α-Al2O3, point defect Ca_Al, charge 0, spin 1/2, about C1 symmetry, nucleus: O with 4 Al at 1.87 to 2.15 Å and 1 O at 2.12 Å, 2.12 Å from the atom with the most spin
functional: HSE
principal component of A(¹⁷O) with the smallest absolute value: 14.6 MHz
oxygen-17 hyperfine interaction tensor eigenvalue with the middle absolute value: 14.9 MHz
largest-magnitude principal value of the ¹⁷O hyperfine tensor: -212 MHz
core-polarisation term of the isotropic ¹⁷O HFCC: 63.4 MHz

monoclinic HfO2 (P21/c), Sn on Hf's site next to Ta on Hf's site, charge 0, spin 1/2, about C1 symmetry, nucleus: O with 3 Hf at 2.14 to 2.21 Å and 1 Sn at 2.21 Å, 2.21 Å from the atom with the most spin
functional: HSE
remark: this charge is never the stable one
principal component of A(¹⁷O) with the smallest absolute value: -73.6 MHz
oxygen-17 hyperfine interaction tensor eigenvalue with the middle absolute value: -73.9 MHz
largest-magnitude principal value of the ¹⁷O hyperfine tensor: -106 MHz
core-polarisation term of the isotropic ¹⁷O HFCC: 7.62 MHz

monoclinic ZrO2 (P2_1/c), N_O–Y_Zr center, charge -1, spin 1/2, on the O site with 4 Zr at a mean 2.21 Å, about C1 symmetry, nucleus: O with 3 Zr at 2.05 to 2.17 Å, 2.85 Å from the atom with the most spin
functional: HSE
remark: this charge is never the stable one
principal component of A(¹⁷O) with the smallest absolute value: -1.97 MHz
oxygen-17 hyperfine interaction tensor eigenvalue with the middle absolute value: -2.08 MHz
largest-magnitude principal value of the ¹⁷O hyperfine tensor: -16.6 MHz
core-polarisation term of the isotropic ¹⁷O HFCC: 3.87 MHz